Simulation summary

According to GGA-PBEsol, a (100) film of CaSi (about 11 Å thick, with Sr for the outermost Ca) has a density of electronic states g(E) within roughly 0.2 eV on either side of the Fermi level of 0.524 states/eV per atom.
At the BLYP level, the (110) surface of MnPtSb in F-43m (6.6 Å film) (remark: doubtful) shows a density of electronic states g(E) within roughly 0.2 eV on either side of the Fermi level of 0.351 states/eV per atom and a degree of spin polarisation around E$_F$ of 40.91 %.